Compound; Symmetry; System; Theory; Total energy per atom referenced to zero strain [meV/atom]; σ (uniaxial, tension positive) [GPa]
γ-copper(I) bromide; F-43m, cubic; ε_[110] = +1.6%, uniaxial; GFN1-xTB (tight binding); 0.669; 0.538